First-principles data

Calculations on the negatively charged NV center with a back tin atom in cubic SiC strained by (+0.6%, +0.6%, 0%) with PBE (216 sites) yield a zero-field splitting parameter D of 903.6 MHz and an E (ZFS) of 48.8 MHz.